crystal & system & theory & remark & initial-state Ga 1s core-level binding energy shift relative to the Ga average in the defect-free film [eV] & defect-induced initial-state shift in the Ga 1s binding energy of the same atom [eV] \\
\hline
a-InGaZnO$_4$ obtained at a quenching rate of 3 K ps⁻¹ & Ga atom (bonded to 5 O; 3.12 Å from the defect) at an O vacancy (charge +2; the missing O was bonded to 3 In; nearest metals In at 2.3 Å, In at 2.6 Å, In at 2.7 Å, Ga at 2.8 Å and Ga at 3.1 Å) & r²SCAN & not checked against measurements; a learned potential made the glass; without the cell's charged background, about 0.2 eV higher per unit of positive charge; with the core hole its sign may differ & 0.26 & 0.08 \\